We ran rev-vdW-DF2 on a SiH3SiH2SiH2 surface species on C54-TiSi2(131) with Si and Ti in the outermost layer (axis lengths a < b < c) (remark: a bond is so stretched that an adsorbate may be little more than its pieces) and found that its shortest Si-Si bond length at the adsorbate/surface interface is 2.49 angstrom, its minimum bond length from adsorbed-species silicon to surface titanium is 2.57 angstrom, its minimum bond length from adsorbed-species hydrogen to surface titanium is 1.86 angstrom, its longest Si-H bond length in the adsorbate is 1.70 angstrom and its Si–Si bond distance in the adsorbate is 2.33 angstrom.

When polar orthorhombic (Pca21) HfO2 with Al on 12.5% of the cation sites, Ti on 6.25% of the cation sites and compensating vacancies on 3.12% of the O sites (stress-free, one quasi-random Hf26Al4Ti2O62 cell) is calculated with r2SCAN+rVV10 (remark: not checked against measurements; the polar phase is strongly distorted), the unit-cell dimension a is 5.214 angstrom, the unit-cell edge b is 4.954 angstrom and the lattice constant c is 5.022 angstrom.

We ran DFT-HSE06 on O on N's site next to a vacancy of Al in wurtzite AlN (P63mc) (charge -1, spin 1/2, about C1 symmetry, nucleus: N with 4 Al at 1.89 to 1.90 Å, 2.9 Å from the atom with the most spin) and found that its ¹⁴N principal hyperfine coupling constant (smallest in magnitude) is 1.26 MHz, its ¹⁴N A-tensor eigenvalue of intermediate magnitude is 1.26 MHz, its ¹⁴N HFC tensor principal value of greatest magnitude is 8.37 MHz and its part of the ¹⁴N hyperfine constant a_iso due to core-electron spin polarization is -2.21 MHz.

When BH2 on Mo(110) with 23.2 preadsorbed B atoms per nm² (1.12 nm² cell) is calculated with optB88-vdW//rev-vdW-DF2 (remark: the same calculation in rev-vdW-DF2 missed its lab check on clean surfaces; an adsorbed state may be short-lived), the E_f (vs. BH3(g), H2(g)) is -1.59 eV and the shift in adsorption energy vs. the clean surface (positive if weaker) is 0.72 eV.

When the gas-phase abstraction WCl5 + CH3 → WCl4 + CH3Cl is calculated with ωB97X-D3(BJ), the first product's Hirshfeld charge on tungsten is 0.48 e, the d(C–Cl) of the new bond in the second product is 1.77 angstrom, the MBO of the newly formed C–Cl bond in product 2 is 0.97 and the Hirshfeld charge at the C center of the second product is -0.08 e.

We ran rev-vdW-DF2 on Ta(NH)* + HBr* formation from Ta(HBr)(NH)* on the (10-11) plane of ε-TaN with a terminating N layer and found that its dTS(Ta-Br), breaking bond is 3.28 angstrom, its modulus of the imaginary harmonic frequency of the transition structure on a rigid slab is 46 cm-1, its Bader charge on the adsorbate in the transition state (net) is -0.30 e and its zero-point energy correction to the forward activation energy is 0.01 eV.

When F-43m InAs with [O_As] = 1.1×10²¹ cm⁻³ (6.25% of As sites) (periodic array of neutral dopants, at the undoped r2SCAN+rVV10 lattice, no spin-orbit coupling) is calculated with LAK on r2SCAN geometries (remark: not checked against measurements; its carriers are neither clearly free nor bound), the VBM energy of the doped crystal relative to the pristine VBM, after alignment at the host cores is -0.117 eV, the band-unfolding weight of the VBM state is 85 % and the proportion of the VBM wavefunction residing on O is 1.8 %.

We ran HSE06 ΔSCF on r2SCAN geometries on an O atom (neighbours Ga at 1.97 Å (which has 5 O), Zn at 2.11 Å (5 O), In at 2.16 Å (5 O), In at 2.33 Å (4 O); 3.54 Å from the defect) at an O vacancy (charge 0; the missing O was bonded to 2 In, 1 Ga and 1 Zn; nearest metals In at 1.9 Å, Zn at 2.0 Å, Ga at 2.0 Å, In at 2.1 Å and Zn at 3.3 Å) in amorphous-phase InGaZnO4 (remark: not checked against measurements; a learned potential made the glass) and found that its O 1s core-level shift (CLS) from the mean O binding energy in the pristine film is 0.30 eV.

When gaseous Sb(CF3)Cl2 (name: dichloro(trifluoromethyl)antimony) is calculated with ωB97M-V//ωB97X-D3(BJ), the cation relaxation energy (E_relaxed − E_neutral geometry) is -0.53 eV and the E(anion, optimized) − E(anion, neutral geometry) is -1.48 eV.

When tetrakis(dimethylamido)hafnium adsorbed on a full inhibitor layer of (dimethylamino)trimethylsilane (bound by SiMe3(NMe2) + H* → SiC3H9* + C2H7N; 3.4 per nm²) on amorphous TiO2 surface bearing 4.1 OH groups per nm² (1.46 nm² cell) is calculated with rev-vdW-DF2//r2SCAN+rVV10 (remark: not checked against measurements; one patch of a glass that a learned potential made), the adsorption energy for molecular (undissociated) adsorption, negative if favourable is -0.57 eV.

When the gas-phase reaction Si2H6 → SiH3SiH + H2 is calculated with transition-state theory on CCSD(T)//PBE0-D3(BJ) with Lindemann falloff (remark: the same calculation in ωB97M-V missed its lab check on main-group rates; the saddle lies below the separated products), the log10 of the rate constant in s⁻¹ at 300 °C in 100 Pa of N2 is -5.6.

We ran r2SCAN+rVV10 on the reaction O-[C3H9Si]* + Hf(NEtMe)4 → O-Hf(NEtMe)3* + [C3H9Si]NEtMe (Hf(NEtMe)4 = tetrakis(ethylmethylamido)hafnium) at a full inhibitor layer of (dimethylamino)trimethylsilane (bound by SiMe3(NMe2) + H* → SiC3H9* + C2H7N; 2.5 per nm²), less one molecule per cell, on amorphous HfO2 with 6.7 OH per nm² (1.19 nm² cell) (remark: not checked against measurements; crowded by its periodic images; one patch of a glass that a learned potential made; other bonds change too) and found that its reaction barrier from the adsorbed state is 1.31 eV.

When the Ge–vacancy pair in diamond cubic silicon (Fd-3m, no. 227) (charge +1, spin 1/2, about Cs symmetry, nucleus: Si with 4 Si at 2.35 to 2.36 Å, 3.84 Å from the atom with the most spin, mean of 2 alike) is calculated with PBEsol on HSE06 geometries (remark: sensitive to the k-mesh; the isotropic part lacks core polarization), the isotropic ²⁹Si hyperfine parameter A_iso is -23.7 MHz and the anisotropic part b of the silicon-29 hyperfine interaction (where A∥ = a + 2b) is -3.94 MHz.

When the SiCl3OCH(CH2N(CH3)2)(CH3) adsorbate on Ni–Si-terminated NiSi(111) is calculated with rev-vdW-DF2, the minimum bond length from adsorbed-species nitrogen to surface silicon is 2.09 angstrom, the C–C bond distance in the adsorbate is 1.52 angstrom, the longest C-N bond length in the adsorbate is 1.51 angstrom, the r(C–O) within the adsorbate is 1.45 angstrom, the r(O–Si) within the adsorbate is 1.62 angstrom and the longest Si-Cl bond length in the adsorbate is 2.05 angstrom.

We ran transition-state theory on r2SCAN+rVV10 on the reaction SiCl2(g) + H* → SiHCl2* (insertion in a surface bond) at a surface Si atom on H-saturated 4H-SiC(11-20) (1.07 nm² cell) (remark: not checked against measurements) and found that its log10 of the gas-surface reaction rate in s⁻¹ per free site at a reactant gas pressure of 1 Torr and 1100 °C is 0.5, its log10 of the gas-surface reaction rate in s⁻¹ per free site at a reactant gas pressure of 1 Torr and 1350 °C is 0.7, its log10 of the gas-surface reaction rate in s⁻¹ per free site at a reactant gas pressure of 1 Torr and 1600 °C is 0.9, its log10 of the rate coefficient in s⁻¹ for crossing the barrier out of the adsorbed state at 1100 °C is 9.2, its log10 of the rate coefficient in s⁻¹ for crossing the barrier out of the adsorbed state at 1350 °C is 9.7 and its log10 of the rate coefficient in s⁻¹ for crossing the barrier out of the adsorbed state at 1600 °C is 10.0.

When an Rh(110) substrate with a pseudomorphic Cu coating is calculated with DFT-PBEsol (remark: the same calculation in r2SCAN+rVV10 missed its lab check on wetting), the differential formation energy per atom of monolayer 1, unstrained bulk metal reference (wetting if negative) is -0.39 eV, the per-atom energy of added monolayer 2 with the unstrained bulk metal as zero is -0.02 eV, the per-atom energy of added monolayer 3 with the unstrained bulk metal as zero is 0.07 eV, the Δγ = (EML/sub − E_sub − N E_bulk)/A is -0.61 J/m^2, the energy released per atom on forming the first monolayer from free gas-phase atoms (positive if exothermic) is 4.46 eV and the E_buried − E_overlayer per film atom, for the first monolayer under the top substrate layer is 0.64 eV.